First-principles data

At the r2SCAN meta-GGA level, monoclinic praseodymium indium niobium oxide Pr₇InNb₈O₃₂ (No. 5) (remark: 4f moments left out) shows a net magnetic moment μ of 0.00 μB per atom.